Crystal  System  Method  Remark  Result
reaction Rh(MeCp)(chd)* → Rh(MeCp)* + chd* on Rh(211) precovered with 1.7 (MeCp) per nm²  1.78 nm² cell, chd: 1,3-cyclohexadiene  harmonic transition-state theory on r²SCAN+rVV10//rev-vdW-DF2  the same calculation in rev-vdW-DF2 missed its lab check on clean surfaces' barriers; an adsorbed state may be short-lived; the layer has a lower arrangement that the search missed; DFT didn't follow the whole path; the slab's lower magnetic state isn't used; may be too fast, as any rise to the separated fragments isn't counted  log10 of the rate constant of the forward reaction in s⁻¹ at 200 °C -1.9; log10 of the rate constant of the forward reaction in s⁻¹ at 300 °C 0.7; log10 of the rate constant of the forward reaction in s⁻¹ at 400 °C 2.5
reaction Al(CH3)2Cl* → Al(CH3)2* + Cl* on Al-terminated γ-TiAl(110) precovered with 7.3 Br per nm²  surface cell area 1.37 nm²  r²SCAN+rVV10//rev-vdW-DF2  the same calculation in rev-vdW-DF2 missed its lab check on clean surfaces' barriers; the layer has a lower arrangement that the search missed; the surface itself rearranges; may include a further rebuilding of the surface; any barrier to entering the layer is left out; the slab's lower magnetic state isn't used  transition-state energy referenced to the vapour-phase reactant -0.68 eV